C6H6 adlayer on the Al-terminated Al3Ti (110) facet, 1.87 nm² cell by r2SCAN+rVV10//rev-vdW-DF2 (remark: not checked against measurements) -> mean adsorption energy per adsorbate (negative if bound) (0.5 per nm²) -0.52 eV, mean adsorption energy per adsorbate (negative if bound) (1.1 per nm²) -0.51 eV, mean adsorption energy per adsorbate (negative if bound) (1.6 per nm²) -0.51 eV, mean adsorption energy per adsorbate (negative if bound) (2.1 per nm²) -0.50 eV
CO overlayer on HfN(100) with both Hf and N exposed, 1.03 nm² cell by optB88-vdW//rev-vdW-DF2 (remark: not checked against measurements) -> mean adsorption energy per adsorbate (negative if bound) (11.7 per nm²) -1.02 eV, mean adsorption energy per adsorbate (negative if bound) (13.6 per nm²) -0.87 eV, mean adsorption energy per adsorbate (negative if bound) (14.6 per nm²) -0.79 eV